| formula | symmetry | system | lab value | method | remark | result |
|---|---|---|---|---|---|---|
| Cs5O6Os | C2/m | - | - | DFT-r2SCAN | - | field gradient Vzz (Os) 29.4 ×10²¹ V/m²; field gradient's asymmetry (Os) 0.51; quadrupole coupling size (Os) 611 MHz; highest NQR line (Os) 318 MHz |
| AuKS | Cmcm | - | - | r2SCAN+rVV10 | - | quadrupole coupling size (Au) 716 MHz; highest NQR line (Au) 358 MHz |
| Pt2AuZn5 | I4/mmm | 197Au Mössbauer spectrum | - | DFT-r2SCAN | - | quadrupole splitting (Au) -1.11 mm/s; field gradient Vzz (Au) -10.5 ×10²¹ V/m²; field gradient's asymmetry (Au) 0.00 |
| Bi (0001) deposited on NaF (001) (rock salt type) | - | - | - | r2SCAN+rVV10 | - | spacing 3.25 Å |
| MnRh3 | Cmmm | - | - | r2SCAN with spin–orbit coupling | - | magnetic anisotropy constant 0.081 MJ/m³; magnetic anisotropy energy 0.028 meV per magnetic atom |
| Nb0.6Ge0.4O2.3/Si interface | - | - | - | DFT-r2SCAN | a learned potential made the glass; this method failed its lab check | insulator density 3.719 g/cm³; insulator's optical permittivity 3.417 |
| Co2Sc2Zr | P4/mbm | - | - | DFT-r2SCAN | - | Curie Weiss temperature 175 K; magnon bandwidth 403 meV; fastest magnon speed 110 km/s |
| PbI2 (0001) [P63mc] [4H polytype]/SrBi2Ta2O9 (100) [Cmc21] | - | - | - | r2SCAN+rVV10 | - | shortest distance across 3.34 Å |
| β-C2CdO4 | - | at 300 K | - | DFT-r2SCAN | - | isotopically pure lattice thermal conductivity 3.9 W/(m K); lattice thermal diffusivity 1.8 mm²/s; heat capacity weighted anharmonic linewidth percent of frequency 2.4 |
| AuHf3Pt2Zn3 | P-62m | - | - | DFT-r2SCAN | - | field gradient Vzz (Hf) 13.7 ×10²¹ V/m²; field gradient's asymmetry (Hf) 0.24; quadrupole coupling size (Hf) 1114 MHz; highest NQR line (Hf) 237 MHz; field gradient Vzz (Pt) 39.1 ×10²¹ V/m²; field gradient's asymmetry (Pt) 0.00 |
| Ir2MnW | P4/mmm | - | - | DFT-r2SCAN | - | field gradient Vzz (W) -1.97 ×10²¹ V/m² |
| AgAuCuPt | P4mm | 197Au Mössbauer spectrum | - | DFT-r2SCAN | - | quadrupole splitting (Au) 0.72 mm/s; field gradient Vzz (Au) 6.81 ×10²¹ V/m²; field gradient's asymmetry (Au) 0.00 |
| BaGe2IrRu | I-4m2 | - | - | DFT-r2SCAN | - | field gradient Vzz (Ru) 3.16 ×10²¹ V/m² |
| AuPt2Sc5 | Pbam | - | - | DFT-r2SCAN | - | field gradient Vzz (Pt) 31.3 ×10²¹ V/m²; field gradient's asymmetry (Pt) 0.96; field gradient Vzz (Au) -20.5 ×10²¹ V/m²; field gradient's asymmetry (Au) 0.43; quadrupole coupling size (Au) 272 MHz; highest NQR line (Au) 140 MHz |
| CuNaS3Ti | Pnma | Mg substitutional on Cu | - | DD-RSH-CAM | further charges may be stable | transition level above valence band (+1/0) 0.64 eV; transition level below conduction band (+1/0) 0.59 eV |
| AuC3Y6 | P21/m | - | - | DFT-r2SCAN | - | field gradient Vzz (Au) -38.6 ×10²¹ V/m²; field gradient's asymmetry (Au) 0.64; quadrupole coupling size (Au) 510 MHz; highest NQR line (Au) 272 MHz |
| orthorhombic perovskite CaO3Ti | - | - | band gap 3.56 eV (perovskite) | GW (G₀W₀@r2SCAN) | - | calculated band gap 4.04 eV |
| AuCl3Cs4 | Cmmm | - | - | r2SCAN+rVV10 | - | field gradient Vzz (Au) 0.52 ×10²¹ V/m²; field gradient's asymmetry (Au) 0.97; quadrupole coupling size (Au) 6.93 MHz; highest NQR line (Au) 3.96 MHz |
| CoNi2 | I4/mmm | - | - | r2SCAN with spin–orbit coupling | - | magnetic anisotropy constant 1.41 MJ/m³; magnetic anisotropy energy 0.093 meV per magnetic atom; magnetic anisotropy field 3.0 T; magnetic hardness parameter 1.13; bound on the energy product 276 kJ/m³ |
| PbS (100) [Fm-3m]/As2O5 (100) [P212121] stack | - | - | - | r2SCAN+rVV10 with HSE06 band edges | this method missed its lab check | conduction offset (film less substrate) -0.36 eV |
| B2GaNi8 | C2/m | - | - | DFT-r2SCAN | metallic, and in good metals electrons carry most of the heat | bulk over shear modulus 3.87; longitudinal sound speed 5.91 km/s; transverse sound speed 2.59 km/s; mean sound speed 2.93 km/s; Debye temperature 405 K; minimum lattice thermal conductivity 1.3 W/(m K) |
| alpha-quartz GeO2 | P3121 | P on Ge's site next to Y on Ge's site | - | DFT-HSE06 | the host may rearrange around P_Ge–Y_Ge(+2) | net spin moment (charge +2) 2 μB |
| Ga4IrPtSc2 | Amm2 | 193Ir Mössbauer spectrum | - | DFT-r2SCAN | - | quadrupole splitting (Ir) 1.79 mm/s; field gradient Vzz (Ir) 11.6 ×10²¹ V/m²; field gradient's asymmetry (Ir) 0.05 |
| Ba2Pt | P-3m1 | - | - | r2SCAN+rVV10 | - | field gradient Vzz (Ba) -0.06 ×10²¹ V/m²; quadrupole coupling size (Ba) 0.327 MHz; highest NQR line (Ba) 0.163 MHz; field gradient Vzz (Pt) -1.67 ×10²¹ V/m²; field gradient's asymmetry (Pt) 0.00 |